Simulation summary

DFT-PBE predicts that wurtzite zinc(II) sulfide (P6₃mc, hexagonal) has a min. optical phonon freq. at Γ (imag. as negative) of 67.01 cm^-1 and an ε_∞ (isotropic average) of 5.847. When ZnS (phase not stated) is measured, the electronic permittivity is 5.2.